GGA-PBEsol gives HgSn2Te4Zn in C2/m, monoclinic a wavenumber of the lowest-lying optical phonon at the Brillouin zone centre (negative if imaginary) of 45.81 cm⁻¹.

GGA-PBEsol predicts that chalcopyrite As2GeZn in I-42d, tetragonal (+3.6% biaxial strain parallel to (001), zero out-of-plane strain) has a wavenumber of the lowest-lying optical phonon at the Brillouin zone centre (negative if imaginary) of 71.30 cm⁻¹.

GGA-PBEsol gives Ag3FO4Se in P-43m, cubic a wavenumber of the lowest-lying optical phonon at the Brillouin zone centre (negative if imaginary) of 31.90 cm⁻¹.

MACE-MPA-0 (machine-learned potential) gives Cs4IrO4 in C2/m a wavenumber of the lowest-lying optical phonon at the Brillouin zone centre (negative if imaginary) of 49.83 cm⁻¹.

PET-MAD-S 1.6 (machine-learned potential) predicts that AlHf2Si2 in Immm, orthorhombic (+1.6% biaxial strain parallel to (010), zero out-of-plane strain) has a wavenumber of the lowest-lying optical phonon at the Brillouin zone centre (negative if imaginary) of 86.84 cm⁻¹.

GGA-PBEsol gives AlCa4Ga3O10 in Fmm2, orthorhombic a wavenumber of the lowest-lying optical phonon at the Brillouin zone centre (negative if imaginary) of 121.5 cm⁻¹, an average electronic part of the relative permittivity of 3.809 and a directionally averaged long-wavelength refractive index of 1.952.

HSE predicts that BiPtTe in Pmn2_1, orthorhombic has a wavenumber of the lowest-lying optical phonon at the Brillouin zone centre (negative if imaginary) of 55.82 cm⁻¹.

r²SCAN gives As3GaIn4P2 in Imm2, orthorhombic ((001) plane strained biaxially by +2%) a wavenumber of the lowest-lying optical phonon at the Brillouin zone centre (negative if imaginary) of 47.97 cm⁻¹.

MACE-MPA-0 (machine-learned potential) gives Al2GeIr2 in P-3m1, trigonal a wavenumber of the lowest-lying optical phonon at the Brillouin zone centre (negative if imaginary) of 96.62 cm⁻¹.

rVV10 gives Hf2TiSe3S3 in P1 (at 6 GPa) a wavenumber of the lowest-lying optical phonon at the Brillouin zone centre (negative if imaginary) of 61.47 cm⁻¹.

PET-OMAD-S (machine-learned potential) gives CaCu4Pd in F-43m, cubic (constrained to the CaPdAg4 lattice) a wavenumber of the lowest-lying optical phonon at the Brillouin zone centre (negative if imaginary) of -48.80 cm⁻¹.

PET-OMat-S (machine-learned potential) predicts that AgCu2SbTe4 in I-42m, tetragonal (under an applied pressure of 2 GPa) has a wavenumber of the lowest-lying optical phonon at the Brillouin zone centre (negative if imaginary) of 30.64 cm⁻¹.